{"formula": "hexagonal ordered ScTe0.5Se0.5", "sg": "P-6m2", "case": "neutral vacant Te site (Va_Te), 36-atom supercell, referenced to the pure elements", "xc": "r2SCAN meta-GGA", "E_f [eV]": 3.99}
{"formula": "rhombohedral hafnium zirconium tantalum nitride (Hf3Zr3TaN8)", "sg": "R-3m", "case": "neutral vacant Hf site (Va_Hf), 30-atom supercell, referenced to the pure elements", "xc": "r²SCAN+SOC", "remark": "doubtful: it includes the strain energy of another functional's geometry", "E_f [eV]": 3.81}
{"formula": "monoclinic BaLaNiBiO6", "sg": "Cm", "case": "neutral vacant Ba site (Va_Ba), 40-atom supercell, referenced to the pure elements", "xc": "r²SCAN+SOC", "E_f [eV]": 7.52}
{"formula": "cubic sodium calcium chromium hydride (NaCaCrH6)", "sg": "F-43m", "case": "neutral vacant Cr site (Va_Cr), 36-atom supercell, referenced to the pure elements", "xc": "DFT-LDA", "remark": "doubtful: it includes the strain energy of another functional's geometry", "E_f [eV]": 1.20}
{"formula": "tetragonal W-Mo-Al compound WMo14Al", "sg": "P4/mmm", "case": "neutral vacant Mo site (Va_Mo) (site 1 of 5), 32-atom supercell, referenced to the pure elements", "xc": "HSE06 hybrid DFT", "remark": "doubtful: it includes the strain energy of another functional's geometry", "E_f [eV]": 4.61}
{"formula": "rhombohedral lanthanum phosphide (La3P2)", "sg": "R-3m", "case": "neutral vacant La site (Va_La) (3-fold site), 35-atom simulation cell, P-rich chemical potentials", "xc": "DFT (PBEsol)", "E_f [eV]": 0.81}
{"formula": "cubic dinickel boride (Ni2B)", "sg": "Fm-3m", "case": "neutral antisite Ni on the B sublattice (Ni_B), 24-atom simulation cell, B-rich chemical potentials", "xc": "DFT (PBEsol)", "E_f [eV]": 3.73}
{"formula": "monoclinic palladium zirconium molybdenum selenide (PdZrMoSe6)", "sg": "Cm", "case": "neutral vacant Se site (Va_Se) (site 1 of 6), 27-atom supercell, referenced to the pure elements", "xc": "optB88-vdW", "remark": "doubtful: it includes the strain energy of another functional's geometry", "E_f [eV]": 1.45}